Computed values

Nb1 Ru2 Ti1(110) surface in Fm3̄m, 8.7 Å film
functional: DFT (PBEsol)
work function: 4.5 eV

Hf1 N4 Zr3 in Pm3̄m
functional: PET-OMat-S (machine-learned potential)
volume: 12 Å³/atom

CaFCl in P4/nmm, under +0.75% of biaxial strain in the (001) plane
functional: hybrid DFT (HSE06)
computed widest gap near the Fermi level: 7.204 eV
computed gap between filled and empty levels: 7.204 eV

monoclinic Ga₂Se₃(010) surface, 5.8 Å film
functional: optB88-vdW
electron affinity: 4.2 eV

monoclinic ZrO2 in P21/c, neutral Zr vacancy, 24-atom cell
functional: DFT (PBEsol)
net spin moment of the cell: 4 μB
largest spin moment on one atom: 0.634 μB

Mg1 O6 V2(110) surface in C2/m, 9.8 Å film
functional: DFT (PBEsol)
ionization energy: 7.4 eV

CdHg5SeS5 in Pm
functional: DFT (r2SCAN)
remark: doubtful: it includes the strain energy of another functional's geometry
energy of mixing from CdHg5S6 and CdHg5Se6 in the Pm structure: 7.204 meV/atom

Hf2 N5 Zr3 in C2/m, neutral zirconium vacancy (site 1 of 2), 30-atom cell, from the pure elements
functional: DFT (PBEsol)
formation energy: 2.9 eV

2H-SiC(101̄0) surface, 5.3 Å film, hydrogen-capped
functional: DFT (r2SCAN)
distance between the film's outermost nuclei other than H: 3.503 Å
shortest distance between two atoms other than H: 1.869 Å

Bi2 K1 Rb1 Tl4 in R3̄m, tin incorporated on the bismuth sublattice, 12.5% Sn
functional: DFT (PBEsol)
remark: doubtful: the k-mesh, or the interpolation on it, may be too coarse
lattice constant a: 5.580 Å
lattice constant c: 28.72 Å
mean distance from the doped site to its 8 nearest neighbours: 3.482 Å
change in volume per atom: -0.061 %

S1 Se1 Sn1 in P2/m, tellurium incorporated on the selenium sublattice, 1 in 8
functional: r2SCAN+rVV10
remark: doubtful: it includes the strain energy of another functional's geometry
substitution energy: 0.6 eV

Cu2 Sb1, (100)-cut slab, about 8 Å thick, with Au for the outermost Cu
functional: DFT (LDA)
work function: 4.8 eV